{"compound": "KSc2F7", "space_group": "#65", "system": "H interstitial", "method": "r²SCAN with HSE06 band edges", "transition level above valence band (+1/-1) [eV]": 5.88, "transition level below conduction band (+1/-1) [eV]": 2.47}